Ba2Zr6O13 (C2/m), neutral Ba vacancy, 42-atom cell, from the pure elements / SevenNet-0 (machine-learned potential) (remark: doubtful: it relaxed to a cell whose proportions differ from the given one's by over 8%) / defect formation energy: 0.0 eV
Ta₂NbVN₄ (P6̄m2), molybdenum on the vanadium site (Mo_V), 1 in 4 / PBEsol / energy of substitution: 1.2 eV
Pt₇Ag₅ (P2/m), neutral platinum-on-silver antisite (Pt_Ag) (next to 8 Ag and 4 Pt), 24-atom cell / r2SCAN-L / N(E) within ~0.4 eV of E_F: 0.900 states/eV per atom
MnFeCo₂ (I4̄m2) / SevenNet-l3i5 (machine-learned potential) / K_0: 180 GPa
Pt₅Cu (Cmmm), (0 1 0)-oriented surface, 11.6 Å film / BEEF-vdW / surface energy γ: 1.7 J/m^2
ordered Ga₀.₂Al₀.₈As₀.₄Sb₀.₆ (Cm), (0 1 0)-oriented surface, 6.3 Å film / r2SCAN+rVV10 / electron affinity χ: 4.9 eV
YNbAsO (P4/nmm), neutral yttrium-on-niobium antisite (Y_Nb), 32-atom cell, from the pure elements / PBEsol (remark: doubtful) / defect formation energy: 0.7 eV
Ti₇CN₆ (C2/m), neutral missing titanium atom (V_Ti) (site 3 of 4), 42-atom cell, from the pure elements / optB86b-vdW (remark: doubtful: it includes the strain energy of another functional's geometry) / defect formation energy: 3.5 eV
KHI₂ (I4/mcm), (1 0 0)-oriented surface, 11.8 Å film / HSE06 / surface energy γ: 0.1 J/m^2
3C-SiC (F-43m), Au substituting for Si, 1 in 27 / HSE12s (remark: doubtful: the moment doesn't fit the electron count, so bands are partly filled on this k-mesh) / calculated widest DOS gap near the Fermi level E_F: 0.542 eV / calculated energy gap between occupied and unoccupied states: 0.000 eV / M_tot per cell: 1.25 Bohr magnetons / largest local spin magnetic moment μ_spin: 0.150 Bohr magnetons [observed: undoped SiC (β (cubic, diamond-type), F-43m): band gap = 2.2 eV]
NiAs-type MgTe (P63/mmc) / PBEsol / lattice parameter a: 4.179 angstrom / lattice parameter c: 6.814 angstrom
Rh₃Cu₇ (C2/m), (1 1 0)-oriented surface, 14.1 Å film / PBEsol / surface energy γ: 2.2 J/m^2